DFT results

We ran DFT (PBE) on the (100) surface of Ni2GaBi (Pmn21) (8.1 Å film) and found that its surface energy per unit area is 0.94 J/m^2. When a (100) slab of ordered Zr$_{0.5}$Ti$_{0.5}$O$_2$ (#119) (thickness t = 3.9 Å) is calculated with CHGNet 0.3.0 (machine-learned potential), the surface energy per unit area is 0.53 J/m^2. We ran r2SCAN+rVV10 on a (010) slab of WMoGeSi$_3$ (#38) (thickness t = 4.6 Å) (remark: doubtful: it includes the strain energy of another functional's geometry) and found that its surface energy per unit area is 2.37 J/m^2. When the (010) surface of příbramite (CuSbSe2) (Pnma) (8.1 Å film) is calculated with PET-MAD-S 1.6 (machine-learned potential), the surface energy per unit area is 0.25 J/m^2. We ran DFT (PBE) on a (11$\bar{2}$0) slab of LiPd (#187) (thickness t = 5.5 Å) (remark: doubtful: it includes the strain energy of another functional's geometry) and found that its surface energy per unit area is 1.13 J/m^2. We ran PW91 on the (001) surface of Pt2Mo-type VNi2 (Immm) (7.5 Å film) (remark: doubtful: it includes the strain energy of another functional's geometry) and found that its surface energy per unit area is 2.63 J/m^2. When a (001) slab of yttrium niobate (YNbO$_4$) (#13) (thickness t = 8.0 Å) is calculated with SevenNet-0 (machine-learned potential), the surface energy per unit area is 0.82 J/m^2. We ran EAM (force field) on the (110) surface of TiW4 (C2/m) (8.4 Å film) and found that its surface energy per unit area is 2.66 J/m^2.